First-principles data

Compound, Symmetry, Method, Remark, Mixing enthalpy with respect to R-3m CsHF2 and R-3m TlHF2 [meV/atom]
Cs2F6H3Tl, "C2/m, no. 12", optPBE-vdW, doubtful: it includes the strain energy of another functional's geometry, -1.136